PBE0-D3(BJ)/SMD//B3LYP-D4 predicts that aqueous-phase oxidation of the Si-Si bond of SiH(OSiH₃)₂-SiH₃ (Si native-oxide cluster model) by H₂O₂ + HF (+3 explicit H2O, [preassociated etchant] = 1 M, one-step oxidation) (remark: this method missed its lab check; the change with temperature is unreliable) has a log10 of the Eyring rate per bond in s⁻¹ (80 °C, 1 mol/L of preassociated etchant) of -3.0. ωB97M-V/C-PCM//B3LYP-D4 predicts that Si-O bond breaking by HF(aq) in SiO₂ modeled as a Si(OH)₂F-OSi(OH)₃ cluster (4 additional explicit H₂O, etchant at 1 mol L⁻¹, associative reaction path) (remark: this method missed its lab check; the change with temperature is unreliable) has a log10 of the Eyring rate per bond in s⁻¹ (80 °C, 1 mol/L of etchant) of 3.4. PBE0-D3(BJ)/SMD//B3LYP-D4 gives the Si–O bond-breaking reaction with two HF in aqueous etching of SiO₂, modeled by the Si(OSiH₃)₃-OSiH₃ cluster (3 extra explicit H2O, [preassociated etchant] = 1 M, associative mechanism) (remark: this method missed its lab check; the change with temperature is unreliable) a log10 of the Eyring rate per bond in s⁻¹ (80 °C, 1 mol/L of preassociated etchant) of -0.2. r²SCAN-D4/SMD//B3LYP-D4 gives the Zr-O bond-breaking reaction in aqueous etching of Zr silicate by the F⁻ ion (cluster model ZrF₃-OSi(OH)₃) (3 additional explicit water molecules, 1 M etchant, pathway in which the metal first binds the incoming group) (remark: this method missed its lab check; the change with temperature is unreliable; rough, as its top isn't a saddle; the metal has fewer neighbors than in many solids, so may react far more easily than its film; the metal may hold too few waters; ωB97M-V's barriers on metals are below measured ones; forms with a further bridge, which can be much lower, were left out) a log10 of the Eyring rate per bond in s⁻¹ (80 °C, 1 mol/L of etchant) of 6.0. ωB97M-V/C-PCM//B3LYP-D4 gives aqueous-phase Si-N cleavage by HF + H₃PO₄ in Si(NH₂)₃-NHSiH₃ (SiN cluster model) (3 extra explicit H2O, [preassociated etchant] = 1 M, associative mechanism) (remark: this method missed its lab check; the change with temperature is unreliable; probably overstates the barrier, as another protonated group would leave first; a deeper minimum may come first, from which it would be higher; ωB97M-V's Si-N barriers are far below those from measured etch rates) a log10 of the Eyring rate per bond in s⁻¹ (80 °C, 1 mol/L of preassociated etchant) of 3.0 and a log10 of the Eyring rate per bond in s⁻¹ (160 °C, 1 mol/L of preassociated etchant) of 4.9. LC-ωPBE-D3(BJ)/SMD//B3LYP-D4 predicts that Si–N bond cleavage in Si(CH₃)₂(NH₂)-NHSiH₃ (a cluster model of SiCN) by H₂PO₄⁻ in aqueous solution (3 additional explicit H₂O, etchant at 1 mol L⁻¹, associative reaction path) (remark: this method missed its lab check; the change with temperature is unreliable; ωB97M-V's Si-N barriers are far below those from measured etch rates) has a log10 of the Eyring rate per bond in s⁻¹ (80 °C, 1 mol/L of etchant) of 5.5 and a log10 of the Eyring rate per bond in s⁻¹ (160 °C, 1 mol/L of etchant) of 5.1. LC-ωPBE-D3(BJ)/SMD//B3LYP-D4 predicts that the GeH(GeH₃)₂–OH + H₃PO₄ reaction in water (Ge–O cleavage, cluster model of Ge) (3 additional explicit H₂O, etchant at 1 mol L⁻¹, associative reaction path) (remark: this method missed its lab check; the change with temperature is unreliable; rough, as its top isn't a saddle) has a log10 of the Eyring rate per bond in s⁻¹ (80 °C, 1 mol/L of etchant) of 4.3 and a log10 of the Eyring rate per bond in s⁻¹ (160 °C, 1 mol/L of etchant) of 4.1. LC-ωPBE-D3(BJ)/SMD//B3LYP-D4 gives the aqueous cleavage of the Si-Si bond of SiH(SiH3)(OH)-SiH3 (a cluster model of silicon) by water (helped by NH3) (3 further explicit waters, etchant at 1 mol/L, associative path) (remark: this method missed its lab check; the change with temperature is unreliable) a log10 of the Eyring rate per bond in s⁻¹ (80 °C, 1 mol/L of etchant) of 1.5.